Calculations on a neutral Al vacancy (9-fold site) in BaAuAl6 in P4/mmm (32-atom cell) with WC yield a density of states within about 0.4 eV of the Fermi energy of 0.296 states/eV per atom.
Calculations on intermetallic Nb₂VW₉ in Immm, #71 with r2SCAN yield a mean atomic volume of 16.0 A^3/atom.
Calculations on zinc on the tin site (ZnSn) (6-fold site) in intermetallic LaRuSn₃ in I4mm, #107 (1-in-15 replacement) with HSE06 yield a density of states within about 0.4 eV of the Fermi energy of 0.366 states/eV per atom.
With PBEsol, we obtain for In2GaBi3 in P2/m (remark: doubtful) an InBi–GaBi mixing energy (P4/mmm endmembers as reference) of 6.332 meV/atom.
Calculations on a (001) slab of barium antimonide Ba₅Sb₄ in Cmce, #64 (film 4.5 angstroms in thickness) with HSE06 yield an electron affinity of 1.82 eV.
With TM, we obtain for a neutral Ru vacancy in KRuO3 in R-3 (70-atom cell) (remark: doubtful: the cells may differ in a second way, such as a distortion that only some of them made, so their differences needn't come from the stated change) a density of states within about 0.4 eV of the Fermi energy of 0.407 states/eV per atom.
With MACE-MPA-0 (machine-learned potential), we obtain for the (001) surface of Cr4AlTe8 in F-43m (16.6 Å film) a surface energy of 0.21 J/m^2.
With MS1, we obtain for intermetallic Ru₂Rh₂Co₅ in Imm2, #44 a theoretical VBM–CBM gap of 0.00 eV.